According to r2SCAN+rVV10, gallium monophosphide [P-6m2] (1.5 GPa) has an enthalpy relative to the P63/mmc phase of -38.08 meV per atom.